DFT results

Formula	Symmetry	Functional	Result
CsSrYBr6	P-31c	r²SCAN+rVV10	ΔE(VB1–VB2) 0.00 eV
YPt2In2	P4/nmm	r²SCAN	C_abs/V of a small sphere in water (400–700 nm) 22 μm²/μm³; C_abs/V of a small sphere in water (700–1350 nm) 5.1 μm²/μm³
Ca2Os3B5 (calcium osmium boride)	#5	r²SCAN	imaginary part of the interband dielectric function at 0.5 eV 24; imaginary part of the interband dielectric function at 0.75 eV 17; imaginary part of the interband dielectric function at 1 eV 14; imaginary part of the interband dielectric function at 1.25 eV 12; imaginary part of the interband dielectric function at 1.5 eV 12; imaginary part of the interband dielectric function at 2 eV 11
CsAuN12	#15	r²SCAN	m_h* at 15° from [101] 9.7 m_0; hole eff. mass (b direction) 14 m_0; hole effective mass at 22° from the c axis 28 m_0